When YAuO$_{3}$ (space group Pbcm) is calculated with r2SCAN, the mean electron effective mass is 2.30 m_e.
We ran r2SCAN on CaMgAu$_{2}$ (space group R$\bar{3}$m) and found that its states at Fermi level with spin-orbit coupling is 0.44 per eV per atom.